Hf5ZrN5 (space group C2/m), dilute Al solute by r²SCAN -> enthalpy of dissolution per Al atom 1.85 eV, Al dissolution enthalpy under solute-saturated conditions 2.53 eV, misfit volume of Al -6.5 Å3